Calculated properties

crystal & space group & experiment & theory & result \\
\hline
Sr3As12P2 & P21/c & - & r2SCAN+rVV10 & crystal density 4.66 g/cm3; crystal binding energy relative to isolated atoms 3.42 eV/atom \\
sodium sulfide & R3m & Na2S (Fm-3m): density = 1.9 g/cm³, cohesive energy = 2.94 eV per atom (heats of formation) & r2SCAN+rVV10 & crystal density 1.96 g/cm3; energy relative to competing phases 55 meV per atom; crystal binding energy relative to isolated atoms 3.00 eV/atom \\
thorium nitride fluoride & R-3m & - & r2SCAN & crystal density 9.34 g/cm3; energy relative to competing phases -121 meV per atom; crystal binding energy relative to isolated atoms 7.00 eV/atom \\
GaSCl & Pnma & - & r2SCAN+rVV10 & crystal density 3.16 g/cm3; energy relative to competing phases 30 meV per atom; crystal binding energy relative to isolated atoms 3.53 eV/atom \\